Be5Sc [#191] by DFT (r2SCAN) → scandium 3d density of states at the Fermi energy per eV per scandium atom 0.54
In3AsSe2S [Pmn21] by r2SCAN+rVV10 shifted to the HSE06 gap → RI (long-wavelength limit) 2.70, electronic contribution to the dielectric constant 7.32, real refractive index (589 nm) 3.00, static electronic birefringence 0.046, Δn at 589 nm 0.266, absorption threshold for vertical transitions at α = 1 μm⁻¹ 1.44 eV
Br6O10Pb13 [#15] by hybrid DFT (HSE06) → calculated minimum direct energy gap 2.96 eV, calculated band gap with SOC 2.84 eV, calculated minimum direct band gap with spin-orbit coupling 2.86 eV
CsGa3S5 [#14] by r2SCAN+rVV10 → B/G 1.58, longitudinal sound velocity vL 3.50 km/s, S-wave velocity VS 2.05 km/s, average sound speed v_avg 2.27 km/s, Debye temperature 229 K, minimum lattice contribution to the thermal conductivity 0.48 W/m·K
ScTiCu4Al2 [P4/mmm] by DFT (r2SCAN) → Sc 3d orbital occupancy per atom 2.1, occupied Sc 3d band center relative to the Fermi level -2.42 eV, Ti 3d orbital occupancy per atom 3.1, occupied Ti 3d band center relative to the Fermi level -2.21 eV, Cu 3d orbital occupancy per atom 9.7, occupied Cu 3d band center relative to the Fermi level -3.75 eV
NaCrSnSe4 [Pm] by r2SCAN+rVV10 → Cr 3d orbital occupancy per atom 4.7, occupied Cr 3d band center relative to the valence band maximum -1.91 eV, Sn 5s orbital occupancy per atom 1.3, occupied Sn 5s band center relative to the valence band maximum -7.60 eV, Sn 5p orbital occupancy per atom 2.1, Se 4p orbital occupancy per atom 4.6
MnN4WZn2 [#121] by DFT (r2SCAN) → magnitude of the N quadrupole coupling constant 0.723 MHz, highest-frequency N NQR line 0.694 MHz
As2CsMg2Na [#99] by r2SCAN+rVV10 shifted to the HSE06 gap → RI (long-wavelength limit) 2.60, electronic contribution to the dielectric constant 6.75, real refractive index (589 nm) 3.04, static electronic birefringence 0.009, Δn at 589 nm 0.291, absorption threshold for vertical transitions at α = 1 μm⁻¹ 1.55 eV
Sr2CoWO6 [C2/m] by r2SCAN+U → magnitude of the Co quadrupole coupling constant 105 MHz, highest-frequency Co NQR line 22.5 MHz, W-site Vzz 2.54 ×10²¹ V/m², asymmetry parameter of the electric field gradient at W 0.51
C3Ge3Sc4V2 [#15] by DFT (r2SCAN) → intraband plasma frequency 2.41 eV, root mean square (RMS) electron velocity on the Fermi surface 2.68 ×10⁵ m/s, electrical resistivity times electron MFP 24.1 ×10⁻¹⁶ Ω m², smallest principal plasma frequency 1.50 eV, ħω_p (max) 2.93 eV, ρ × λ (best axis) 16.7 ×10⁻¹⁶ Ω m²
IrSc6Sn2 [#189] by DFT (r2SCAN) → volume-normalized absorption cross section of a small nanosphere in water (400–700 nm) 16 μm²/μm³, volume-normalized absorption cross section of a small nanosphere in water (700–1350 nm) 7.7 μm²/μm³
S2Sc2Se [#71] by DFT (r2SCAN) → Sc-site Vzz -0.38 ×10²¹ V/m², asymmetry parameter of the electric field gradient at Sc 0.60, magnitude of the Sc quadrupole coupling constant 2.00 MHz, highest-frequency Sc NQR line 0.412 MHz, Se-site Vzz -6.83 ×10²¹ V/m², asymmetry parameter of the electric field gradient at Se 0.42